DFT results

We ran PBEsol on Ni6CuAu (space group P2/c) (2 + 2 superlattice) and found that its Cu–neighbour distance averaged over the 12 closest atoms is 2.521 Å and its Au–neighbour distance averaged over the 12 closest atoms is 2.555 Å.